Computed values

Compound & Space group & System & Method & Result \\
\hline
Ca₂HgBr₆ & C2/m, No. 12 & - & rVV10 & formation energy from the elements -1.78 eV/atom \\
Ba₃SnN & Pm-3m, No. 221 & Bi_Sn center, site fraction 1/8 & HISS & DOS within ~0.4 eV of E_F 0.966 states/eV per atom \\